Y₅C₃P [P2₁/m] was studied in DFT (r2SCAN), where its largest atomic moment equals 0.15 μB, its magnetisation equals 0.10 T and its size of the spin polarisation at Fermi level equals 54 %.

BaSrTc2O6 [P4/mmm] was studied in hybrid DFT (HSE06), where its largest atomic moment equals 1.56 μB, its magnetisation equals 0.00 T and its lead of parallel spins over the best other order equals -386 meV per magnetic atom.

Cr₂Ge [I4/mmm] was studied in DFT (r2SCAN), where its largest atomic moment equals 2.50 μB, its magnetisation equals 0.00 T and its lead of parallel spins over the best other order equals -208 meV per magnetic atom.

LiTiFeGa [F-43m] was studied in DFT (r2SCAN), where its largest atomic moment equals 2.41 μB, its magnetisation equals 0.28 T and its size of the spin polarisation at Fermi level equals 1 %.

Within DFT-PBEsol, KSr₇Ta₂V₆O₂₄ [R-3m] is found to have a largest atomic moment of 0.54 μB, a magnetisation of 0.00 T, a size of the spin polarisation at Fermi level of 0.00 % and a lead of parallel spins over the best other order of -13 meV per magnetic atom.

Within DFT (r2SCAN), CoNiGe [P63/mmc] is found to have a largest atomic moment of 1.56 μB, a magnetisation of 0.00 T, a size of the spin polarisation at Fermi level of 0.00 % and a lead of parallel spins over the best other order of -69 meV per magnetic atom.

La₃Fe₂Si₄ [Amm2] was studied in DFT (r2SCAN) (remark: the magnetic order is undecided), where its largest atomic moment equals 2.39 μB, its magnetisation equals 0.00 T, its size of the spin polarisation at Fermi level equals 0.00 % and its lead of parallel spins over the best other order equals -58.8 meV per magnetic atom.

V₄CrRh [Pmma] was studied in DFT (r2SCAN), where its largest atomic moment equals 2.53 μB, its magnetisation equals 0.00 T and its size of the spin polarisation at Fermi level equals 0.00 %.

Within DFT (r2SCAN), Ti₄Fe₈Sn₃Sb [Pm-3m] is found to have a largest atomic moment of 2.07 μB, a magnetisation of 0.00 T and a size of the spin polarisation at Fermi level of 0.00 %.

Within DFT (r2SCAN), Ti₆Mn₉Ga₂Si [P-3m1] (remark: the magnetic order is undecided) is found to have a largest atomic moment of 2.85 μB, a magnetisation of 0.06 T and a size of the spin polarisation at Fermi level of 9 %.

AlNb₃O₆ [R3m] was studied in DFT (r2SCAN) (remark: the magnetic order is undecided), where its largest atomic moment equals 0.09 μB, its magnetisation equals 0.00 T and its size of the spin polarisation at Fermi level equals 59 %.

Within DFT (r2SCAN), YRuVO₆ [P-1] is found to have a largest atomic moment of 1.01 μB, a size of the spin polarisation at Fermi level of 17 % and a lead of parallel spins over the best other order of -30.4 meV per magnetic atom.

VSe₅ [C222₁] was studied in r2SCAN+rVV10, where its largest atomic moment equals 1.27 μB, its magnetisation equals 0.00 T and its lead of parallel spins over the best other order equals -1.2 meV per magnetic atom.

Ni15S32 [R-3] was studied in DFT (r2SCAN), where its largest atomic moment equals 1.26 μB, its magnetisation equals 0.03 T, its size of the spin polarisation at Fermi level equals 14 % and its lead of parallel spins over the best other order equals -71 meV per magnetic atom.

Within DFT (r2SCAN), MnRu₂Al₃ [P-3m1] is found to have a largest atomic moment of 3.34 μB, a magnetisation of 0.00 T, a size of the spin polarisation at Fermi level of 0.00 % and a lead of parallel spins over the best other order of -12 meV per magnetic atom.

InTiF₄ [Pnma] was studied in r2SCAN+U, where its largest atomic moment equals 0.70 μB, its magnetisation equals 0.00 T and its lead of parallel spins over the best other order equals -9 meV per magnetic atom.